DFT results

At the r²SCAN on HSE06 geometries level, Mn_Hf in monoclinic HfO2 in P21/c (charge -1, spin 2, about C1 symmetry, nucleus: Hf with 7 O at 2.04 to 2.27 Å, 3.3 Å from the atom with the most spin) (remark: hardly checked against measurements for such a metal; the isotropic part lacks core polarization) shows an isotropic ¹⁷⁷Hf hyperfine coupling a of 2.57 MHz and an axial ¹⁷⁷Hf hyperfine coupling b (A∥ = a + 2b) of 0.20 MHz.
At the ωB97M-V//ωB97X-D3(BJ) level, the dissociation of IrBr(CO)2 into Ir(CO)2 and Br in the gas phase (remark: not checked against measurements; includes a large, rough spin-orbit shift) shows a bond dissociation energy at 0 K of 3.17 eV.
At the ωB97M-V//ωB97X-D3(BJ) level, the gas-phase dissociative ionization e⁻ + ZrCl4(NH3) → ZrCl4 + NH3⁺ + 2 e⁻ (remark: not checked against measurements) shows a thermochemical threshold energy at 0 K of 11.07 eV.
At the r²SCAN-D4//ωB97X-D3(BJ) level, the gas-phase electron–InFBr2 collision process yielding the InBr2⁺ fragment ion, a neutral F atom and 2 free electrons (remark: not checked against measurements) shows a thermochemical threshold energy at 0 K of 12.33 eV.